LiGaVS4 (Imma) was studied in DFT (PBEsol), where its average volume per atom equals 18.0 A^3/atom. Within DFT (PBEsol), MgCdZn2S4 (P3m1, #156) (+2% isotropic strain within the (0001) plane) (remark: without LO-TO splitting) is found to have a maximum zone-center phonon frequency (no LO-TO splitting) of 366 1/cm. AuZn2 (Fm-3m) (on the lattice of AuAl2) was studied in revPBE, where its average DOS within approximately ±0.2 eV of the Fermi level equals 0.358 states/eV per atom and its mean Fermi speed equals 11.41 10⁵ m/s. Within PBE+D3(BJ), MoNbSe4 (P-6m2, #187) (at 8 GPa) is found to have a volume change of -10.20 %. γ′-Fe4N (non-spin-polarized) was studied in DFT (PBEsol) (remark: doubtful: it includes the strain energy of another functional's geometry), where its ΔE relative to the FM-initialized calculation equals 255.9 meV per Fe atom. Within DFT (PBEsol), GePb2C2Sn (P3m1, #156) (keeping the GeTa2C2Sn lattice) is found to have an average DOS within approximately ±0.2 eV of the Fermi level of 0.395 states/eV per atom. TaSi2C3 (P3m1, #156) (+3% axial strain in the [0001] direction) was studied in DFT (PBE), where its average DOS within approximately ±0.2 eV of the Fermi level equals 0.429 states/eV per atom. Ca2ZrTiO6 (P4/mmm) was studied in DFT (PBEsol), where its conduction-band effective mass equals 0.57 m_e. Within DFT (PBE), Sr2HfTiO6 (Pmm2, #25) (+3% isotropic strain within the (001) plane) is found to have a mh* (harmonic average over directions) of 1.491 m_e. Within DFT (PBEsol), L12 Fe3Pt (Pm-3m, #221) (remark: doubtful) is found to have a mean Fermi speed of 3.001 10⁵ m/s. YSbO4 (I4_1/amd, #141) was studied in DFT (PBEsol), where its conduction-band effective mass equals 0.38 m_e. Within DFT (PBE), Mg6As2BiSb (Ama2, #40) is found to have a calculated band-gap energy of 0.26 eV.